First-principles data

crystal, symmetry, case, theory, remark, result
monoclinic Bi3SbSe2Te4, "Pm, no. 6", -, LDA, doubtful, extinction coefficient at 589 nm 4.961
orthorhombic ordered Hf2.5Zr0.5CP, "Amm2, no. 38", +3% biaxial strain parallel to (100), PBEsol, -, "density of states within about 0.2 eV of the Fermi level 0.389 states/eV per atom; energy relative to the unstrained cell 28.51 meV/atom; mean in-plane stress, positive in tension 9.209 GPa"
Mg2CdHg3O6, C2/m, -, PBEsol, -, lowest optical phonon at the zone centre (negative if imaginary) 64.61 cm⁻¹
monoclinic NbTaScYO8, "P2, no. 3", uniaxial strain ε = +2% along [100], r2SCAN, -, "energy relative to the unstrained cell 2.654 meV/atom; uniaxial stress, positive in tension 3.654 GPa"